Within r2SCAN, Sb substituting for Cu at the Σ9 (221)[1-10] symmetric tilt grain boundary in fcc Cu (one Sb atom per 0.39 nm² of boundary, pulled along its normal at 0 K with the lateral lattice held, 80-site bicrystal 5.1 Å across at its narrowest with boundaries 12 Å apart, strain counted from the clean bicrystal's length, tension positive) (remark: not fully relaxed) is found to have an axial stress at an applied strain of 15% of 10.5 GPa, an axial stress at an applied strain of 18% of 8.3 GPa and an axial stress at an applied strain of 21% of 7.4 GPa.